Compound, Space group, System, Method, Remark, Result, measured
Hf2MoAl3, R-3m, -, AM05, -, calculated bandgap energy 0.00 eV, -
VPtGe, P21/m, (100) in-plane biaxial strain of +3%, rVV10, -, density of states N(E) averaged over approximately EF ± 0.2 eV 0.615 states/eV per atom, -
ReFePt, P3m1, -, WC, not the ground state, density of states N(E) averaged over approximately EF ± 0.2 eV 1.115 states/eV per atom; mean magnitude of the group velocity on the Fermi surface 3.459 10⁵ m/s; spin polarization around the Fermi energy -1.98 %; maximum site-projected spin moment 1.513 Bohr magnetons, -
LaTaNi2Ge2, P-3m1, -, MACE-MPA-0 (machine-learned potential), without LO-TO splitting, highest optical phonon frequency at Γ 217 cm-1, -
TaTiMo2, C2/m, -, SevenNet-0 (machine-learned potential), -, mean atomic volume 16.6 Å³ per atom, -
ZrNi2P2, I4/mmm, "+1% biaxial strain in the (100) plane, other dimensions held", r2SCAN, -, density of states N(E) averaged over approximately EF ± 0.2 eV 0.376 states/eV per atom; energy relative to the unstrained structure 3.562 meV/atom; mean biaxial stress (tension positive) 4.109 GPa, -
L11 PtCu, -, -, MACE-MPA-0 (machine-learned potential), -, mean atomic volume 14.0 Å³ per atom, -
β-SrCN2, R-3m, at 4 GPa, TPSS, -, reciprocal of the direction-averaged inverse hole effective mass 0.853 m₀, -
KMg4Bi3, R-3m, -, r2SCAN, -, me* 0.08 m₀, -
GaNbO4, C2/m, (010) in-plane biaxial strain of +3%, DD-r²SCANH+SOC, -, calculated bandgap energy 6.25 eV, -
MgLaPd2Si, I-4m2, -, r2SCAN, -, density of states N(E) averaged over approximately EF ± 0.2 eV 0.599 states/eV per atom; orientationally averaged unscreened plasma frequency 4.128 eV; intraband plasma frequency ωp (E ∥ ab) 4.637 eV; free-carrier plasma energy in the c direction 2.850 eV; direction-averaged resistivity scaling figure of merit (ρ0λ) 14.56 10⁻¹⁶ Ω m²; basal-plane ρλ 11.53 10⁻¹⁶ Ω m², -
CaPtLi2, P4/mmm, -, rev-vdW-DF2, -, E_form -0.41 eV per atom, -
rutile-type RuO2, -, -, GAM, without LO-TO splitting, highest optical phonon frequency at Γ 640 cm-1, "highest zone-centre phonon = 716 cm⁻¹ (rutile, single crystal, B2g, highest of Raman-active modes only, Raman scattering)"
Zr3Cu3SiGe2, P-62m, -, PET-OMat-S (machine-learned potential), -, GH 58.47 GPa; Young's modulus (Voigt–Reuss–Hill average) 152.1 GPa; C11 176.4 GPa; C12 88.83 GPa; C13 109.0 GPa; C33 183.8 GPa, -
PbTiAlSnO6, Pm, -, HSE06, doubtful: it includes the strain energy of another functional's geometry, energy relative to the composition-weighted average of PbTi2SnO6 and PbAl2SnO6 in their Amm2 forms 84.80 meV/atom, -
SrHfO3, Cmcm, (010) in-plane biaxial strain of -1.5%, DD-r²SCANH, -, calculated bandgap energy 6.84 eV, "unstrained SrHfO3 (cubic perovskite, Pm-3m): band gap = 6.1 eV"
CoAl, P4/mmm, -, EAM (force field), -, mean atomic volume 13.1 Å³ per atom, -
Cd4Hg2Se2TeS3, C2, -, DSH+SOC, -, "calculated direct gap Eg,dir 1.199 eV", -
Ni2PtAg3Bi6, R-3, -, PBEsol, -, mean atomic volume 22.6 Å³ per atom, -
BaHgAsH, P4/nmm, (001) in-plane biaxial strain of -1.5%, PET-MAD-S 1.6 (machine-learned potential), -, energy relative to the unstrained structure 1.328 meV/atom; mean biaxial stress (tension positive) -0.652 GPa, -
NbMo2Si6, C222, (001) in-plane biaxial strain of -1%, PBEsol, -, lowest zone-centre optic mode frequency (negative when imaginary) 178.0 cm-1, -
In4Al3Sb4As3, R3m, -, MACE-MPA-0 (machine-learned potential), without LO-TO splitting, highest optical phonon frequency at Γ 313 cm-1, -
K3LuBi2O8, P-3m1, -, r²SCAN+D3(BJ)-ATM, -, mean atomic volume 17.5 Å³ per atom, -
V3B4, Immm, lattice fixed to that of Ti3B4, r2SCAN, -, mean nearest-neighbour (NN) spacing 2.032 Å; average distance from the V site to its first coordination shell 2.380 Å, -